First-principles data

When the (111) facet of SnMnCu₂ (Fm3̄m) (top layer half a plane of Sn, then Cu) is calculated with DFT-r2SCAN, the μ_loc (topmost Mn atoms) is 4.03 μB.
We ran r2SCAN+U on a neutral O vacancy in Ba3NiNb2O9 (P-3m1) (site 6i at 0.17 0.83 0.67, O-rich) and found that its change in net magnetisation is 0.0 μB.
We ran DFT-r2SCAN on the (010) facet of KPO₃NH₃ (P2₁/c) (top layer 3 O, then PH₃, from the bulk band edges) and found that its E_vac − E_VBM is 6.88 eV.
When the (10-14) surface of Sc2(SO4)3 (R-3c) (ending in ScO2 over O) is calculated with DFT-r2SCAN, the calculated Eg(surface) is 4.54 eV.